DFT results

We ran r²SCAN ΔSCF on an O atom (neighbours Ga at 1.90 Å (which has 4 O), Ga at 1.96 Å (3 O), Ga at 1.99 Å (4 O); 2.03 Å from the defect) at an O vacancy (charge 0; the missing O was bonded to 2 Ga and 1 Zn; nearest metals Ga at 1.7 Å, Ga at 1.8 Å, Zn at 1.9 Å, Zn at 2.9 Å and Zn at 3.6 Å) in InGaZnO4 (amorphous, low density, 5.24 g/cm³) (remark: not checked against measurements; a learned potential made the glass) and found that its core-electron binding energy shift ΔCEBE of O 1s from the O mean in the defect-free film is 0.47 eV.